Calculated properties

| Compound | Space group | Method | Theoretical derivative of the energy gap with respect to ln V [eV] | Pressure coefficient of the energy gap (dE_g/dp) [meV per GPa] | Theoretical volume deformation potential of the minimum direct band gap [eV] |
|---|---|---|---|---|---|
| V2Mo2O11 | P-1 | r2SCAN+rVV10 | -2.22 | 53.2 | -2.28 |